[transition-state theory on r2SCAN+rVV10 (no better than guessing on published processes)] Cu(111) (bare) against a-Si3N4 terminated by NH2 at 4.3 per nm² and NH at 4.3 per nm², initial uptake of pentakis(dimethylamido)tantalum with no inhibitor, at 10 Pa precursor (remark: this method missed its lab check on sticking probabilities; first steps on ideal surfaces, not a film's selectivity; one patch of a glass that a learned potential made; the slab has a lower form; this approach missed its lab check on selectivity; uptake on Cu(111) may be too high): log10 of the ratio of the uptake rate on Cu(111) to that on Si3N4 at 150 °C = 2.9, log10 of the ratio of the uptake rate on Cu(111) to that on Si3N4 at 250 °C = 3.8, log10 of the ratio of the uptake rate on Cu(111) to that on Si3N4 at 350 °C = 4.1